Formula, Space group, Theory, D(E) averaged from about 0.4 eV below to about 0.4 eV above E_F [states/eV per atom]
K₄Bi₃, Cmcm, PBE+D3(BJ), 0.402